Calculated properties

Crystal	Symmetry	System	Method	Remark	Result
Ga-Zn-O in the amorphous phase (Ga:Zn at. ratio 1:5)	-	Zn atom (bonded to 4 O at 1.93 to 2.03 Å), no defects, quench #7	r²SCAN with semicore states	such values missed their lab check; a learned potential made the glass	⁶⁷Zn NQCC (C_Q) 15.8 MHz
Si vacancy near the SiO$_{2}$/Si(111) interface	-	1.5 Å deep on the Si side of interface 2, 4 Si bonds at the site	hybrid DFT (HSE06)	one site in one model; one charge is only metastable; a nearby site is lower; a lower state of another sort isn't counted; includes a wider rearrangement of the stack; the carrier is trapped on other atoms nearby; this method missed its lab check; includes rebonding	vertical charge transition level above the Si VBM (charge -2 → -1) 0.97 eV; Franck-Condon shift in the final state of the -2 → -1 charge transition 0.65 eV; total mass-weighted displacement, -1/-2 24.0 amu^½ Å
unsupported 6-cation-layer Hf$_{0.5}$Zr$_{0.5}$O$_{2}$ (100) slab cleaved from the antipolar Pbca phase	-	indexing cell 10.0 × 5.2 × 5.1 Å, alternate-plane Hf/Zr order, substitution per face: 1 × (2 F for one O) per 27 Å²	LDA on r²SCAN+rVV10 geometries	not checked against measurements; the bare film is only metastable	E$_{sub}$ per substitution of 2 F for one O on the pristine slab, using HF and producing H$_{2}$O (negative when energetically favoured) -2.609 eV
decomposition of adsorbed CHC(O)CCO to adsorbed CHC(C)O and adsorbed CO on the Ir(100) surface	-	-	r²SCAN+rVV10//rev-vdW-DF2	not checked against measurements	reaction energy at infinite separation of the adsorbed species -0.94 eV
wurtzite aluminium nitride	-	point defect Pd$_{Al}$, charge +2, spin 1/2, about Cs symmetry, nucleus: Al with 4 N at 1.86 to 1.95 Å, 3.21 Å from the atom with the most spin, mean of 2 alike	hybrid DFT (HSE06)	-	aluminum-27 nuclear quadrupole coupling eQV_zz/h 7.11 MHz; nuclear quadrupole coupling asymmetry η 0.32; spin-up minus spin-down electron count in the atom's Voronoi cell 0.004 electrons; local s-channel spin population (PAW-sphere projection) 0.001 electrons; p-projected spin magnetization within the atom's PAW sphere 0.002 electrons; d contribution to the site's PAW-sphere spin magnetisation 0.001 electrons
β-Si3N4	P63/m	vacancy of N next to interstitial H, on the N site with 3 Si neighbours at a mean 1.73 Å, net spin 0 μB at charge +2 and 1 μB at charge +1	hybrid DFT (HSE06)	one charge is never the lowest (negative U)	(+2/+1) thermodynamic transition level above the valence band edge 2.28 eV; (+2/+1) thermodynamic transition level below the conduction band edge 3.48 eV
wurtzite GaN with 8.33% Sr and 8.33% Sn on the cation sublattice	-	zero stress, one Ga$_{40}$Sr$_{4}$Sn$_{4}$N$_{48}$ special quasirandom structure (SQS)	DFT (LDA)	not checked against measurements	longitudinal wave velocity along the c axis at constant electric displacement 7.23 km s⁻¹
amorphous Ga-Zn oxide (Ga:Zn = 1:2)	-	Ga atom (bonded to 4 O; 3.30 Å from the defect) at an O vacancy (charge 0; the missing O was bonded to 1 Ga and 3 Zn; nearest metals Zn at 1.7 Å, Zn at 1.8 Å, Zn at 1.9 Å, Ga at 3.0 Å and Zn at 3.2 Å)	HSE06 on r²SCAN geometries	such values missed their lab check; a learned potential made the glass; includes a lasting rearrangement of the glass	⁷¹Ga quadrupole coupling C_Q (eQV_zz/h) -10.2 MHz